Simulation summary

With r²SCAN+rVV10//rev-vdW-DF2, we obtain for CHCOH* → COH* + CH* on Ni(111) (remark: not checked against measurements) an energy of reaction with all species adsorbed separately of 0.20 eV.

Calculations on an N atom (in C6H18N3Sn; bonded to 2 C and Sn) of the adsorbed product of the step O-H* + Sn(NMe2)4 → O-Sn(NMe2)3* + HNMe2 on (101) surface of α-cristobalite SiO₂ with a single-silanol density of 4.9 nm⁻² (adsorbed at a surface density of 0.61 × 10¹⁴ per cm²) with PBEsol ΔSCF on r²SCAN+rVV10 geometries (remark: its lab check passed, but had no case like this; the product may have lower forms) yield a N 1s core-level binding energy (CLBE, from the surface's pre-adsorption vacuum level, aligned to one measured peak) of 404.33 eV.

Calculations on a Mo substitutional on Zr (MoZr) in monoclinic ZrO₂ (space group P2₁/c) (μ_tot(q = +1) = 1 μB, μ_tot(q = 0) = 2 μB) with HSE (remark: such energies were too low in their lab check) yield a vertical transition energy for radiative electron capture, initial charge state +1 of 1.55 eV and an E_abs for electron photoemission to the conduction band from q = 0 (vertical) of 3.60 eV.

With HSE06 on r²SCAN+rVV10 geometries, we obtain for antipolar o-Hf₀.₅Zr₀.₅O₂ (Pbca) with 12.5% Gd cation substitution compensated by 3.12% vacancies on the O sublattice (0 GPa, Hf₁₄Zr₁₄Gd₄O₆₂ quasirandom supercell, single configuration) (remark: not checked against measurements; 4f levels left out) a calculated energy gap (counting any defect levels) of 5.28 eV.

Calculations on the gas-phase reaction CH3F → CH3 + F with a collision-limit estimate on ωB97M(2)//PBE0-D3(BJ) with Lindemann falloff (remark: not checked against measurements) yield a log10 of an upper bound on the rate constant in s⁻¹ at 300 °C, in 100 Pa of N₂ of -28.2.

Calculations on the gas-phase ion-pair formation e⁻ + tBuCl → CH3CCl(CH2)CH3⁺ (rearranged) + H⁻ + e⁻ (parent molecule: tert-butyl chloride) with B2GP-PLYP-D3(BJ)//ωB97X-D3(BJ) (remark: not checked against measurements) yield a thermochemical threshold Eth(0 K) of 10.69 eV.

Calculations on an O atom (bonded to 1 Ga and 3 Zn at 1.88 to 2.33 Å) in amorphous In-Ga-Zn oxide (In:Ga:Zn = 1:1:4) (defect-free, quenched sample 1) with r²SCAN (remark: such values missed their lab check; a learned potential made the glass) yield a C_Q (e²qQ/h) of ¹⁷O of 2.67 MHz and an electric-field-gradient (EFG) asymmetry η of 0.33.

Calculations on an O atom (bonded to Ru) of intact adsorbed RuO4 on adsorbate-free Rh(111) (adsorbed at a surface density of 1.01 × 10¹⁴ per cm²) with r²SCAN+rVV10 (remark: partly dissociated, with a bond stretched by over 18%; at best metastable, as a reacted form is lower) yield a length of the O–Ru bond of 1.66 Å and a height relative to the topmost heavy atom of the surface before adsorption of 3.5 Å.

Calculations on the reaction Mo(CH2CHCH2)Cp(CO)2(g) + 3 chd(g) → Mo(s) + 3 C6H6(g) + 8/3 CH3CHCH2(g) + 2 CO(g) (chd: 1,3-cyclohexadiene) with RPBE//rev-vdW-DF2 (remark: this method missed its lab check, putting depositions too far uphill) yield an electronic contribution to the reaction energy of -0.97 eV, a ΔrG at 200 °C, pi = 1 bar for every gas of -3.95 eV, a ΔrG at 300 °C, pi = 1 bar for every gas of -4.53 eV and a ΔrG at 400 °C, pi = 1 bar for every gas of -5.10 eV.

With r²SCAN+rVV10//rev-vdW-DF2, we obtain for the reaction N2* → 2 N* on Si-terminated ZrSi2(021) (axes c < a < b) (remark: the same calculation in rev-vdW-DF2 missed its lab check) a reaction barrier measured from the adsorbed reactant of 1.13 eV and an Ea,app (from the gas-phase reactant) of 0.78 eV.

Calculations on Ga migration by the interstitial mechanism in rutile SnO2 (space group P42/mnm) (path: the lowest for long-range travel along one line, charge +3) with r²SCAN (remark: not checked against measurements) yield an energy barrier to migration with the cell volume changed hydrostatically by -1.5% of 0.165 eV, an energy barrier to migration with the cell volume changed hydrostatically by +1.5% of 0.081 eV, an activation energy for migration under -2% biaxial strain in the (001) plane of 0.164 eV, an activation energy for migration under +2% biaxial strain in the (001) plane of 0.081 eV, a migration energy at -1% strain under uniaxial stress along [100], most favorable orientation of 0.205 eV and a migration energy at +1% strain under uniaxial stress along [100], most favorable orientation of 0.197 eV.

With r²SCAN, we obtain for a Ga atom (bonded to 5 O; 2.51 Å from the defect) at interstitial H (charge -1; as a hydroxyl; nearest metals Ga at 2.4 Å, Ga at 2.5 Å, Ga at 2.5 Å, Ga at 2.6 Å and Ga at 2.9 Å) in Ga₂O₃ (amorphous) (remark: not checked against measurements; a learned potential made the glass; metals trap two of the electrons, and in HSE06 such forms are almost never as stable as charge +1; without the cell's charged background, about 0.2 eV higher per unit of positive charge; with the core hole its sign may differ) a Ga 1s XPS binding energy shift (initial-state approximation) referenced to the mean of all Ga sites in the defect-free film of 0.05 eV and a defect-induced initial-state shift in the Ga 1s binding energy of the same atom of -0.03 eV.